monoclinic hafnium(IV) oxide (space group No. 14), tellurium incorporated on the oxygen sublattice, on O bonded to 3 Hf at 2.08 Å on average, magnetization 1 μB per cell at charge +3 and 0 μB per cell at charge +2, not the lowest-energy form at charge +3
functional: HISS
remark: it has rearranged away from the named sites; one charge is never the lowest (negative U)
ΔQ in the one-dimensional configuration coordinate diagram (+3/+2): 2.47 amu^½ Å
maximum atomic displacement between charge states +3 and +2: 0.26 Å